First-principles data

With DFT (r2SCAN), we obtain for Sn3RuCo2Sc3 (P-62m, hexagonal) an absolute local spin moment on Co including SOC of 1.28 Bohr magnetons.
Calculations on Ta5Si (Cmmm, orthorhombic) with DFT (r2SCAN) yield a shortest Ta–Si distance of 2.77 Å and a dNN(Ta–Ta) of 2.77 Å.
Calculations on V2TaHfGe2 (P4mm, tetragonal) with DFT (r2SCAN) yield a Bader volume averaged over Hf sites of 14.2 Å^3, a Bader volume averaged over Ta sites of 17.3 Å^3, a Bader volume averaged over V sites of 11.8 Å^3 and a Bader volume averaged over Ge sites of 19.8 Å^3.
With DFT (r2SCAN), we obtain for Ru5ScY2B2 (P4/mbm, tetragonal) a CIELAB lightness L* of 71, a colour parameter a* of 10, a CIE 1976 b* coordinate of 1 and a CIELAB chroma of 10.
Calculations on BiO2 (Pnna) with r2SCAN with spin–orbit coupling yield a valence-band spin splitting of 0.00 meV, a valence-band spin-splitting strength αv of 0.00 eV Å, a spin splitting of the conduction band of 0.00 meV and a spin-splitting coefficient αCB of 0.00 eV Å.
With DFT (r2SCAN), we obtain for Al2Ga5Ag (P1, triclinic) a silver 4d density of states at the Fermi energy per eV per silver atom of 0.071, a gallium 4s density of states at the Fermi energy per eV per gallium atom of 0.10, a gallium 4p density of states at the Fermi energy per eV per gallium atom of 0.26 and an aluminum 3p density of states at the Fermi energy per eV per aluminum atom of 0.21.
Calculations on MnRbIO6 (P312, trigonal) with DFT (r2SCAN) yield a volume of 16 Å^3/atom.
With r2SCAN+rVV10, we obtain for Pu2UK2S6 (C2/m, monoclinic) an average net Bader charge per K atom of 0.82 e, an average net Bader charge per U atom of 2.12 e, an average net Bader charge per Pu atom of 1.83 e and an average net Bader charge per S atom of -1.24 e.
With r2SCAN+rVV10 shifted to the HSE06 gap, we obtain for ZnCaBaSb2 (Cmc2_1, orthorhombic) a computed absorption threshold measured from the band-gap energy of 0.35 eV, a direct absorption edge (α = 10 μm⁻¹) of 2.06 eV, a linear absorption coefficient (direct transitions, 589 nm) of 12 per μm and a photovoltaic efficiency limit of a 0.5 μm film from direct optical transitions of 11.9 %.
With DFT (r2SCAN), we obtain for NiMnZr (Imma, orthorhombic) a spectral width of the indefinite-permittivity range of 0.00 eV and an average imaginary part of the interband relative permittivity (800–2500 nm) of 42.
With r2SCAN+rVV10, we obtain for MnAgTe3 (R-3, rhombohedral) an absolute local spin moment on Mn including SOC of 3.53 Bohr magnetons, an absolute local spin moment on Te including SOC of 0.17 Bohr magnetons and a total spin magnetic moment with spin-orbit coupling of 2.76 μB per formula unit.
With r2SCAN+rVV10, we obtain for AlNaK2As2 (Ibam, orthorhombic) an occupation n_3p per K atom of 6.0, a VBM-referenced center of mass of the occupied K 3p partial DOS of -14.59 eV, an occupation n_3p per Al atom of 1.9, an occupation n_4s per As atom of 1.6, a VBM-referenced center of mass of the occupied As 4s partial DOS of -9.68 eV and an occupation n_4p per As atom of 4.4.